Computed values

| Crystal | Space group | Case | Functional | Result |
|---|---|---|---|---|
| Li3MoO3F3 | R3 | -1% isotropic strain within the (0001) plane | PET-MAD-S 1.6+D3(BJ) (machine-learned potential) | strain energy per atom 0.947 meV per atom; average in-plane normal stress (+ tensile, − compressive) -1.578 GPa |
| carbon disulfide (CS2) | Cmce | at 3 gigapascals | HSE06+D3 | volume 21.5 Å³/atom |
| Sc3CSn | Pm-3m | - | DFT-HSE06 | calculated bandgap energy 0.00 eV |
| Pb6HgTe7 | I4/mmm | - | DFT-HSE06 | heat of formation -0.39 eV per atom |
| Ru2Rh | P-6m2 | - | DFT-PBEsol | heat of formation 0.00 eV per atom |
| CuZn6 | Fm-3m | - | TM | electronic density of states near the Fermi level (within about 0.2 eV) 0.305 states/eV per atom |
| MgGa2GeN4 | I-42m | - | DFT-PBEsol | n_∞ (orientational average) 2.368; birefringence Δn (n_e − n_o) 0.035 |
| V4C2As3P | Pm | - | rVV10 | electronic density of states near the Fermi level (within about 0.4 eV) 0.638 states/eV per atom; G_H 16.28 GPa; Young's modulus (Voigt–Reuss–Hill average) 45.09 GPa; max. Γ phonon freq. (computed cell) 648.9 cm-1; ν (Hill average) 0.385 |
| ordered Cd0.5Hg0.5O | R-3m | - | DFT-r2SCAN | lowest zone-center optical phonon frequency (negative if imaginary) 87.36 cm-1 |
| PbHgBe2Te4 | P3m1 | - | DFT-PBEsol | heat of formation -0.15 eV per atom |
| ordered Rb0.5Cs0.5ISe3 | Pm | - | DFT-HSE06 | electron effective mass 0.40 m0 |
| Cu2ZnI3Cl | Cm | - | DFT (LDA) | m_h* (harmonic average over directions) 0.604 m0; G_H 13.37 GPa; Young's modulus (Voigt–Reuss–Hill average) 35.16 GPa; max. Γ phonon freq. (computed cell) 253.4 cm-1; ΔE_mix vs. P-42m Cu2ZnI4 and P-42m Cu2ZnCl4 21.37 meV per atom; ν (Hill average) 0.315 |